Compound; Case; Method; Remark; Result
amorphous Al2O3; Os on Al's site, mean over sites; hybrid DFT (HSE06); "this method failed its lab check; a learned potential made the glass"; "ε(3+/2+) − Ev 0.38 eV; Ec − ε(3+/2+) 5.09 eV; ε(2+/1+) − Ev 1.69 eV; Ec − ε(2+/1+) 3.77 eV; ε(1+/0) − Ev 2.93 eV; Ec − ε(1+/0) 2.54 eV"
amorphous B60H34Si6 (density 1.976 g/cm³); -; r2SCAN+rVV10; "a learned potential made the glass; this method failed its lab check; its conductivities tend to be low"; "κAF at 100 K 0.324 W/m·K; κAF at 150 K 0.470 W/m·K; κAF at 200 K 0.589 W/m·K; κAF at 250 K 0.688 W/m·K; κAF at 400 K 0.886 W/m·K; κAF at 500 K 0.960 W/m·K"
amorphous Zr33.33O66.67; oxygen vacancy defect, averaged over sites; hybrid DFT (HSE06); "this method missed its lab check; a learned potential made the glass; only 6 of 12 sites gave a value"; "vertical (Franck–Condon) +1 → 0 transition level above the VBM 5.11 eV; vertical charge transition level below the CBM, charge +1 to 0 0.17 eV"
amorphous Hf57Si35Sr8 oxide; -; r2SCAN+rVV10; "a learned potential made the glass; this method failed its lab check; its conductivities tend to be low"; κAF at 600 K 0.770 W/m·K
amorphous Co67B24Si9; -; DFT (r2SCAN); a learned potential made the glass; density 7.80 g/cm^3
amorphous Hf40La36Zr24 oxynitride with 25% N; -; r2SCAN+rVV10; a learned potential made the glass; "specific heat capacity in the harmonic approximation at 500 K 0.353 J/g·K; specific heat capacity in the harmonic approximation at 600 K 0.363 J/g·K"
amorphous Ni40W30B20P10; -; DFT (r2SCAN); a learned potential made the glass; density 12.1 g/cm^3
amorphous Zr62Si38; -; DFT (r2SCAN); "a learned potential made the glass; this method failed its lab check"; "thermal conductivity at 300 K 3.89 W/m·K; ke (T = 300 K) 3.39 W/m·K; vibrational contribution to the thermal conductivity at 300 K 0.49 W/m·K"